FrNa2LiCu2P2 [C2/m]; PET-MAD-S 1.6 (machine-learned potential); cell volume per atom: 24.9 Å³ per atom
Mo<sub>2</sub>Ir<sub>3</sub>Rh<sub>3</sub> [#187], copper substitutional on iridium (Cu<sub>Ir</sub>), 1-in-9 replacement; PET-OMat-S (machine-learned potential); substitution energy: 1.02 eV
Co<sub>2</sub>B [#140]; PBEsol+DMFT; long-time d-shell moment in the paramagnet (maximum over sites): 0.425 Bohr magnetons; largest unscreened (instantaneous) d-shell local moment: 1.482 Bohr magnetons
ordered In<sub>0.5</sub>Al<sub>0.5</sub>Sb [#160], neutral indium on the aluminum site (In<sub>Al</sub>) (site 1 of 2), 32-atom simulation cell; r2SCANh; theoretical largest gap near E<sub>F</sub>: 1.202 eV; theoretical HOMO-LUMO gap: 1.202 eV